Simulation summary

We ran r2SCAN on UWN4 (P4/mmm) and found that its mean atomic volume is 10.9 Å³/atom.